compound; symmetry; functional; volume per atom [Å3/atom]
RbLiGe2Cl6; C2/c; r²SCAN+rVV10; 27
BaBiCuTe3; P21/m; r²SCAN+rVV10; 33
La2YIn3; P4/mmm; r2SCAN meta-GGA; 29
Zr3CoIr2ZnAl2; Amm2; r2SCAN meta-GGA; 17
Sr3O2Cl2; C2/m; r²SCAN+rVV10; 24
CaYPt; C2/m; r2SCAN meta-GGA; 29
Y3RhPd2In3; P-62m; r2SCAN meta-GGA; 22
Pd9Cu2In; P4/mmm; r2SCAN meta-GGA; 15
Ca3La2Pd2; C2/m; r2SCAN meta-GGA; 31
MgZn5Al; Pnma; r2SCAN meta-GGA; 16
Ta2V3Mo; R-3m; r2SCAN meta-GGA; 15
Cu7Zn2Al2; Imm2; r2SCAN meta-GGA; 13
YFe2Al; Pmma; r2SCAN meta-GGA; 17
BaAg2SiSe2S2; C2; r²SCAN+rVV10; 24
MgPt5Al2; I4/mmm; r2SCAN meta-GGA; 15
YFePdGe2; I-4m2; r2SCAN meta-GGA; 18
KCaAsI6; P312; r²SCAN+rVV10; 42
Tl3Bi2Cl9; P321; r²SCAN+rVV10; 31
Ca2Pd3Sn2; R3m; r2SCAN meta-GGA; 21
SrLa8; I4/mmm; r2SCAN meta-GGA; 39
TaFeRuAl; F-43m; r2SCAN meta-GGA; 14
ScRh2Ga; P4/mmm; r2SCAN meta-GGA; 15
V4Cr2Ga; R-3m; r2SCAN meta-GGA; 14
BaPtTe; P63/mmc; r²SCAN+rVV10; 29